First-principles data

compound	case	method	bond length B-Si (at the defect, 64-site cell, one k-point) [Å]
alpha-germanium	complex formed by substitutional silicon and substitutional boron, C3v-symmetric defect of charge -1, computed at the measured unit-cell dimensions	RPBE	2.069